According to SevenNet-0 (machine-learned potential), D023 zirconium trialuminide(100) surface (8.0-Å-thick slab) has a surface energy of 1.51 J/m².